transition-state theory on rev-vdW-DF2//r²SCAN+rVV10 run on amorphous Al2O3 with 7.2 OH per 100 Å² of surface, reaction Mo(MeCp)(CO)2(NO) → Mo(MeCp)(CO)(NO)* + CO (Mo(MeCp)(CO)2(NO) = dicarbonyl(methylcyclopentadienyl)(nitrosyl)molybdenum) at a full inhibitor layer of bis(dimethylamino)dimethylsilane (bound by SiMe2(NMe2)2 + H* → SiC4H12N* + C2H7N; 1.8 per nm²), supercell area 1.11 nm², p_gas = 10 Pa (remark: not checked against measurements; an unconfirmed saddle; one patch of a glass that a learned potential made; the slab has a lower form; with estimated vibrations) finished: log10 of the rate constant of the reaction from the adsorbed state in s⁻¹ (250 °C) = -9.4
transition-state theory on rev-vdW-DF2//r²SCAN+rVV10 run on amorphous SiO2 with a methylated surface, used as a model of SiOCH, having 2.8 Si-CH3 and 1.4 OH per square nanometer, reaction O-[C4H12NSi]* + MoCl5 → O-MoCl4* + [C4H12NSi]Cl at a full inhibitor layer of bis(dimethylamino)dimethylsilane (bound by SiMe2(NMe2)2 + H* → SiC4H12N* + C2H7N; 0.7 per nm²), supercell area 1.45 nm², p_gas = 10 Pa (remark: not checked against measurements; one patch of a glass that a learned potential made; the adsorbed precursor is ionized, so this holds only at about one per cell; the slab may have a lower form; with estimated vibrations) finished: log10 of the rate constant of the reaction from the adsorbed state in s⁻¹ (400 °C) = -8.2
transition-state theory on rev-vdW-DF2//r²SCAN+rVV10 run on pristine Mo(110), reaction SiMe3(NEt2) → SiMe3* + NEt2* (SiMe3(NEt2) = (diethylamino)trimethylsilane), supercell area 1.12 nm², p_gas = 10 Pa (remark: this method missed its lab check on sticking probabilities; with estimated vibrations) finished: log10 of the rate constant of the reaction from the adsorbed state in s⁻¹ (250 °C) = 6.7
transition-state theory on rev-vdW-DF2//r²SCAN+rVV10 run on amorphous Si3N4 with surface densities of 4.3 NH2 and 4.3 NH per nm², reaction [C6H5S]* + MoCl5 → Cl* + [C6H5S]MoCl4 at a full inhibitor layer of benzenethiol (bound by PhSH + NH2* → C6H5S* + NH3; 3.4 per nm²), less one molecule per cell,, supercell area 1.16 nm², p_gas = 10 Pa (remark: not checked against measurements; from a constrained structure, not a true saddle; its edge-sharing tetrahedra may be unusually reactive; one patch of a glass that a learned potential made; the slab has a lower form; with estimated vibrations) finished: log10 of the rate constant of the reaction from the adsorbed state in s⁻¹ (400 °C) = -3.0
transition-state theory on optB88-vdW//r²SCAN+rVV10 run on pristine Cu(111), reaction Si2Cl6 → Si2Cl5* + Cl* at a full inhibitor layer of butanethiol (bound by BuSH → C4H9S* + ½ H2; 6.1 per nm²), supercell area 1.48 nm², p_gas = 10 Pa (remark: not checked against measurements; a surface atom is drawn up, over an unknown barrier; from a constrained structure, not a true saddle; its electronic state is in doubt; with estimated vibrations) finished: log10 of the rate constant of the reaction from the adsorbed state in s⁻¹ (400 °C) = -22.4
transition-state theory on rev-vdW-DF2//r²SCAN+rVV10 run on Ru(0001), with a quarter layer of O in hcp hollows (2×2), reaction Ru(EtCp)2 → C14H17Ru* + H* (by C-H scission, with the H going to the surface's O; Ru(EtCp)2 = bis(ethylcyclopentadienyl)ruthenium), 1.01 nm² cell, gas at 10 Pa (remark: this method missed its lab check on sticking probabilities; a higher saddle may lie on the way; crowded by its periodic images; the saddle covers only part of the step; with estimated vibrations) finished: log10 of the rate constant of the reaction from the adsorbed state in s⁻¹ (250 °C) = 8.2
transition-state theory on optB88-vdW//r²SCAN+rVV10 run on clean TiN(100) surface, reaction PhSH → SPh* + H* (by S-H scission, with the H going to the surface's N; PhSH = benzenethiol), supercell area 1.16 nm², p_gas = 10 Pa (remark: r2SCAN+rVV10 missed its lab check on sticking probabilities) finished: log10 of the rate constant of the reaction from the adsorbed state in s⁻¹ (250 °C) = 11.1
transition-state theory on HSE06-D3(BJ)//r²SCAN+rVV10 run on wurtzite CoO(0001) with 5.7 bridging OH per nm² (a model of cobalt's native oxide), reaction HfCl4 → HfCl3* + Cl* at a full inhibitor layer of acetic acid (bound by AcOH + OH* → C2H3O2* + H2O; 5.7 per nm²), 1.40 nm² cell, gas at 10 Pa (remark: not checked against measurements; an unconfirmed saddle; with estimated vibrations) finished: log10 of the rate constant of the reaction from the adsorbed state in s⁻¹ (250 °C) = 1.9
transition-state theory on rev-vdW-DF2//r²SCAN+rVV10 run on pristine W(110), reaction HfCp(NMe2)3 → Hf(C5H5)(NMe2)2* + NMe2* (HfCp(NMe2)3 = (cyclopentadienyl)tris(dimethylamido)hafnium) at a full inhibitor layer of benzaldehyde (bound by benzaldehyde → C7H5O* + ½ H2; 2.0 per nm²), supercell area 1.48 nm², p_gas = 10 Pa (remark: not checked against measurements; from a constrained structure, not a true saddle; the inhibitors move aside, over an unknown barrier; with estimated vibrations) finished: log10 of the rate constant of the reaction from the adsorbed state in s⁻¹ (250 °C) = -22.1
transition-state theory on optB88-vdW//r²SCAN+rVV10 run on amorphous Ta2O5 with 4.7 OH per 100 Å² of surface, reaction O-H* + HfCpCl3 → O-HfCl3* + CpH (HfCpCl3 = trichloro(cyclopentadienyl)hafnium), supercell area 1.27 nm², p_gas = 10 Pa (remark: r2SCAN+rVV10 missed its lab check on sticking probabilities; includes a surface proton's move; one patch of a glass that a learned potential made; other bonds change too; the slab has a lower form; with estimated vibrations) finished: log10 of the rate constant of the reaction from the adsorbed state in s⁻¹ (250 °C) = 1.5
transition-state theory on HSE06-D3(BJ)//r²SCAN+rVV10 run on hydroxylated monoclinic ZrO2(-111), with 4.5 bridging OH per nm², reaction O-H* + MoO2Cl2 → O-MoO2Cl* + HCl at a full inhibitor layer of butylphosphonic acid (bound by BuPO3H2 + OH* → PC4H10O3* + H2O; 4.5 per nm²), 1.33 nm² cell, gas at 10 Pa (remark: not checked against measurements; from a constrained structure, not a true saddle; the reference layer relaxed to a lower form; with estimated vibrations) finished: log10 of the rate constant of the reaction from the adsorbed state in s⁻¹ (400 °C) = -15.3
transition-state theory on rev-vdW-DF2//r²SCAN+rVV10 run on pristine Co(0001), reaction Ru(EtCp)2 → Ru(EtCp)* + EtCp* (Ru(EtCp)2 = bis(ethylcyclopentadienyl)ruthenium) at a full inhibitor layer of butanal (bound by butanal → C4H7O* + ½ H2; 6.1 per nm²), less one molecule per cell,, supercell area 1.47 nm², p_gas = 10 Pa (remark: not checked against measurements; from a constrained structure, not a true saddle; the inhibitors move aside, over an unknown barrier; the reference layer relaxed to a lower form; with estimated vibrations) finished: log10 of the rate constant of the reaction from the adsorbed state in s⁻¹ (250 °C) = -56.6
transition-state theory on HSE06-D3(BJ)//r²SCAN+rVV10 run on Cl-terminated Si(100)-(2×1), one Cl per surface dimer atom, reaction aniline → NHPh* + H* (by N-H scission, opening one of the surface's Si-Si bonds), supercell area 1.18 nm², p_gas = 10 Pa (remark: r2SCAN+rVV10 missed its lab check on sticking probabilities; with estimated vibrations) finished: log10 of the rate constant of the reaction from the adsorbed state in s⁻¹ (250 °C) = -2.9
transition-state theory on HSE06-D3(BJ)//r²SCAN+rVV10 run on native copper oxide modeled as Cu2O(100) with 5.6 bridging OH nm⁻², reaction O-H* + HfCl4 → O-HfCl3* + HCl at a full inhibitor layer of ethanol (bound by EtOH + OH* → C2H5O* + H2O; 5.6 per nm²), less one molecule per cell,, supercell area 1.43 nm², p_gas = 10 Pa (remark: not checked against measurements; with estimated vibrations) finished: log10 of the rate constant of the reaction from the adsorbed state in s⁻¹ (250 °C) = 4.6
transition-state theory on rev-vdW-DF2//r²SCAN+rVV10 run on native oxide of tungsten, modeled as amorphous WO3 with 4.1 OH per nm², reaction AcOH → OAc* + H* (by O-H scission; AcOH = acetic acid), supercell area 1.46 nm², p_gas = 10 Pa (remark: this method missed its lab check on sticking probabilities; a higher saddle may lie on the way; an unconfirmed saddle; one patch of a glass that a learned potential made; with estimated vibrations) finished: log10 of the rate constant of the reaction from the adsorbed state in s⁻¹ (250 °C) = 5.2
transition-state theory on ωB97M-V//r²SCAN+rVV10 run on amorphous HfO2 with 6.7 OH per 100 Å² of surface, reaction O-H* + HfCp(NMe2)3 → O-Hf(C5H5)(NMe2)2* + HNMe2 (HfCp(NMe2)3 = (cyclopentadienyl)tris(dimethylamido)hafnium) at a full inhibitor layer of methanethiol (bound by MeSH + OH* → CH3S* + H2O; 3.3 per nm²), supercell area 1.19 nm², p_gas = 10 Pa (remark: not checked against measurements; a spectator ligand has slipped on or left its metal; one patch of a glass that a learned potential made; the top may be a constrained point on the way into the layer; with estimated vibrations) finished: log10 of the rate constant of the reaction from the adsorbed state in s⁻¹ (250 °C) = -9.9